Computed values

Sc8Zr2ZnHg (I4/mmm)
functional: LDA
remark: doubtful: it includes the strain energy of another functional's geometry
energy of mixing ΔE_mix (reference states: Sc4ZrZn and Sc4ZrHg, both in space group P4/mmm): 5.796 meV per atom